Compound  Symmetry  Case  Method  Remark  Result
4H-SiC  No. 186  Cl_C-B_Si complex, 4H polytype, charge 0, on the C site with 4 Si at 1.88 to 1.90 Å and the Si site with 4 C at 1.88 to 1.89 Å, atom: Cl with 3 Si at 2.19 to 2.62 Å and 1 B at 2.37 Å, part of the defect  r²SCAN ΔSCF  such values missed their lab check, which had only other elements  Cl 2p BE shift referenced to the chlorine-on-carbon defect with charge +3 -2.08 eV; Cl 2p initial-state CLS vs. Cl_C (q = +3) -2.19 eV; core-hole screening contribution to the Cl 2p binding-energy shift with respect to substitutional Cl_C with charge +3 0.11 eV
alpha-Al2O3  -  Cl_O-C_Al complex, charge 0, atom: Cl with 1 C at 2.01 Å and 3 Al at 2.18 to 2.37 Å, part of the defect  PBEsol ΔSCF on r²SCAN geometries  such values missed their lab check, which had only other elements  Cl 2p BE shift referenced to the chlorine-on-oxygen defect with charge +1 -0.94 eV